Compound & Symmetry & Theory & Remark & Result \\
\hline
rhombohedral RbHoTe$_{2}$ & R$\bar{3}$m & r²SCAN+rVV10 & 4f levels left out & theoretical min. direct gap 2.51 eV; theoretical band gap in the presence of spin-orbit coupling 1.28 eV; theoretical minimum direct band gap with spin-orbit coupling 2.15 eV \\
monoclinic RbAu(SeO$_{4}$)$_{2}$ & C2/m & r²SCAN & - & elastic stiffness constant C$_{46}$ 3.6 GPa \\
tetragonal ScMoRh$_{6}$ & P4/mmm & r²SCAN & - & real permittivity ε′ at 633 nm -17; optical dielectric constant (imaginary part, 633 nm) 45 \\
orthorhombic V$_{2}$O$_{3}$F & Amm2 & r²SCAN+U & - & theoretical min. direct gap 0.74 eV \\
orthorhombic La$_{2}$CoP & Amm2 & r²SCAN & - & net spin moment 0.06 Bohr magnetons per atom \\
ScRh2PtB & P4/mmm & r²SCAN & - & mean Bader basin volume V$_{Bader}$ of Sc 10.3 Å^3; mean Bader basin volume V$_{Bader}$ of Rh 17.3 Å^3; mean Bader basin volume V$_{Bader}$ of Pt 19.7 Å^3; mean Bader basin volume V$_{Bader}$ of B 5.7 Å^3 \\
CuAsSe & Pnma & r²SCAN & - & Cu-3d N(E$_{F}$) per eV per Cu atom 0.049; As-4s N(E$_{F}$) per eV per As atom 0.016; As-4p N(E$_{F}$) per eV per As atom 0.11; Se-4p N(E$_{F}$) per eV per Se atom 0.070 \\
Ba3Te2 & R-3m & r²SCAN+rVV10 & - & unscreened Drude plasma energy 0.71 eV; lowest principal unscreened plasma frequency 0.58 eV; lowest plasmon energy 9.82 eV; solar absorptance α$_{s}$ (opaque) 82 %; luminous transmittance of a 10 nm thick film 85 %; spectral extent of optical hyperbolicity 0.00 eV \\
orthorhombic Ti$_{4}$Nb$_{4}$Ru & Fmmm & r²SCAN & - & principal EFG component V$_{zz}$ at the Nb site -4.53 ×10²¹ V/m²; Nb-site field-gradient asymmetry parameter 0.88; size of the Nb NMR quadrupolar coupling C$_{Q}$ 35.1 MHz; highest nuclear quadrupole resonance frequency of niobium 5.46 MHz; principal EFG component V$_{zz}$ at the Ru site 2.62 ×10²¹ V/m²; Ru-site field-gradient asymmetry parameter 0.55 \\
monoclinic Ag$_{5}$Au$_{2}$Zn$_{5}$ & C2/m & r²SCAN & - & volume 15.9 Å3/atom \\
orthorhombic Cu$_{4}$Se$_{3}$Br & Pmn2$_{1}$ & r²SCAN & - & density of electronic states at ε$_{F}$ 0.65 per eV per atom \\
trigonal CaRhAsO$_{6}$ & P$\bar{3}$1c & r²SCAN & - & O 2p electron count per atom (filled states) 4.9; mean energy of the filled oxygen 2p states measured from the Fermi level -3.56 eV \\
rhombohedral SrSc$_{3}$(BO$_{3}$)$_{4}$ & R32 & r²SCAN & - & mean atoms-in-molecules (AIM) charge on Sr 1.68 e; mean atoms-in-molecules (AIM) charge on Sc 2.18 e; mean atoms-in-molecules (AIM) charge on B 2.43 e; mean atoms-in-molecules (AIM) charge on O -1.49 e \\
Cs2RbAlAs2 & Ibam & r²SCAN+rVV10 & - & size of the Rb NMR quadrupolar coupling C$_{Q}$ 34.6 MHz; highest nuclear quadrupole resonance frequency of rubidium 17.4 MHz; principal EFG component V$_{zz}$ at the Al site -0.29 ×10²¹ V/m²; Al-site field-gradient asymmetry parameter 0.60; size of the Al NMR quadrupolar coupling C$_{Q}$ 1.03 MHz; highest nuclear quadrupole resonance frequency of aluminum 0.290 MHz \\
orthorhombic CaIrGa & Pnma & r²SCAN & - & worst-axis ρ$_{0λ}$ 25.3 ×10⁻¹⁶ Ω m² \\
triclinic C7H13EuN2O12 & P-1 & r²SCAN+rVV10 & - & DOS effective mass m$_{d}$* of the conduction band 14 m_e; effective density of states in the conduction band at room temperature 1.3e+21 per cm³; energy separation to the next conduction band of the same spin 0.01 eV; energy of the opposite-spin conduction band minimum above the CBM 2.39 eV; effective hole mass 42 m_e; hole DOS effective mass 5.9 m_e \\